Computed values

orthorhombic Ti₈Rh₇Al₁₅ (No. 44) was studied in r2SCAN meta-GGA, where its elastic stiffness constant C44 equals 103 GPa, its elastic stiffness constant C55 equals 98.9 GPa and its elastic stiffness constant C66 equals 82.8 GPa.